[r²SCAN] PbSO4 [Cmcm]: net spin moment = 0.00 μ_B/atom
[r²SCAN] CsBa2Br4Cl [I4/mcm]: electronic contribution to the dielectric constant = 3.13
[r2SCAN+rVV10] RbAg5Se3 [P4/nbm], element: Rb: lowest phonon frequency ω_min across Γ (acoustic modes excluded) and the cell-doubling q-points in vdW-inclusive r2SCAN = -10 cm-1
[r2SCAN+rVV10] Fr3BiBr6 [P42/m]: density = 5.66 g cm⁻³, ΔE vs. competing phases = -10 meV/atom
[a switching path] Li3SbS4 [Pmn21]: ideal polarisation reversal field = 32.2 MV/cm, ratio of the ideal switching field to the depolarizing field P/ε0 = 4.91 %
[r2SCAN, for the best-conducting or the mean polarisation] SrPdIn2 [Cmcm]: lowest plasmon energy for the electric field along the most conductive direction or averaged over directions = 10.92 eV
[r2SCAN+rVV10] Ac3ZrSb3Te2 [P63/mcm]: degree of current spin polarization (negative when minority-spin dominated) = 0.0 %, rms Fermi velocity = 2.96 10⁵ m/s, ω_p,min over all directions = 0.77 eV, electron mean free path–resistivity product λρ_0 = 221.4 10⁻¹⁶ Ω m², ρλ along the best axis = 205.0 10⁻¹⁶ Ω m², resistivity times electron mean free path along the axis where the product is largest = 263.6 10⁻¹⁶ Ω m²
[r²SCAN] ScPdGa [Pnma]: volume-normalized absorption cross-section of a small spherical particle in water, averaged over λ = 700–1350 nm = 7.2 μm² per μm³, volume-normalized absorption cross-section of a small spherical particle in water, averaged over λ = 400–700 nm = 19.6 μm² per μm³